DFT results

Compound	System	Method	Remark	U_eff [eV]
self-trapped holes (a peroxide at charge +2) in amorphous InGaZnO4 (cooled at 3 K/ps)	on atoms within a few Å of an O site at the top of the valence band, originally bonded to Zn at 1.89 Å, Zn at 1.94 Å, Zn at 1.99 Å, Zn at 2.10 Å	HISS	a learned potential made the glass; not checked against measurements, and a related check on crystals missed; a single hole may be bound too weakly; one site in one model; a lower form of another sort isn't counted	-1.72